When Rb2Ga2Te3 (C2/m) is calculated with r²SCAN+rVV10, the band centre from the valence band top (filled shells, Te 5s) is -10.61 eV, the electrons per atom (filled shells, Te 5p) is 4.6 and the band centre from the valence band top (filled shells, Te 5p) is -1.84 eV.
When CaCeFeN3 (P21/m) is calculated with r²SCAN shifted to the HSE06 gap, the calculated onset above band gap is 0.05 eV, the onset of direct absorption at 10 per μm is 1.39 eV, the direct absorption at 589 nm is 18 per μm and the efficiency of an ideal solar cell 0.5 μm thick by direct absorption is 29.4 %.
When La2Ir (Pnma) is calculated with r²SCAN, the unscreened plasma energy of free electrons is 2.22 eV, the least unscreened plasma energy over polarisations is 2.15 eV, the lowest plasmon is 10.98 eV, the plasmonic quality −ε1/ε2 at 633 nm is 0.39, the sunlight absorbed by an opaque piece is 47 % and the daylight through a 10 nm film is 47 %.
When Y3Ir2Si4 (C2/m) is calculated with r²SCAN, the elastic constant (C11) is 165 GPa, the elastic constant (C12) is 102 GPa, the elastic constant (C13) is 83.6 GPa, the elastic constant (C22) is 202 GPa, the elastic constant (C23) is 106 GPa and the elastic constant (C33) is 174 GPa.
We ran r²SCAN on GdOsB4 (Pbam) and found that its elastic constant (C11) is 515 GPa, its elastic constant (C12) is 102 GPa, its elastic constant (C13) is 115 GPa, its elastic constant (C22) is 512 GPa, its elastic constant (C23) is 117 GPa and its elastic constant (C33) is 462 GPa.
When YPdZn4 (F-43m) is calculated with r²SCAN, the reflectance (450 nm) is 46 %, the reflectance (550 nm) is 69 %, the reflectance (633 nm) is 68 % and the reflectance (650 nm) is 66 %.
We ran r²SCAN on ScPd5S (P4/mmm) and found that its volume is 15.7 Å³/atom.
When Bi4Ti3O12 (Cc) is calculated with HSE, the calculated least direct gap is 3.92 eV, the calculated band gap with spin-orbit coupling is 3.31 eV and the calculated least direct gap with spin-orbit coupling is 3.46 eV. Experimentally, Bi4Ti3O12 (phase not stated) has a band gap of 2.9 eV.
When Au7Al2Sn2 (P-1) is calculated with r²SCAN, the plasma frequency is 5.51 eV, the rms Fermi velocity is 8.37 ×10⁵ m/s, the resistivity times mean free path is 14.4 ×10⁻¹⁶ Ω m², the lowest plasma frequency is 4.83 eV, the highest plasma frequency is 6.22 eV and the resistivity times mean free path along best axis is 11.8 ×10⁻¹⁶ Ω m².
We ran r²SCAN+rVV10 on C12H8BrFO (Cc) and found that its electrons per atom (filled shells, Br 4p) is 5.0, its band centre from the valence band top (filled shells, Br 4p) is -2.56 eV, its electrons per atom (filled shells, F 2p) is 5.3 and its band centre from the valence band top (filled shells, F 2p) is -6.07 eV.
We ran r²SCAN on Sc2ZrCu3 (P4/mmm) and found that its states at the Fermi level is 0.65 per eV per atom.
When Y2Ni3ZnGa4 (P-4m2) is calculated with r²SCAN, the elastic constant (C11) is 159 GPa, the elastic constant (C12) is 76.5 GPa, the elastic constant (C13) is 98.4 GPa, the elastic constant (C33) is 157 GPa, the elastic constant (C44) is 47.0 GPa and the elastic constant (C66) is 35.2 GPa.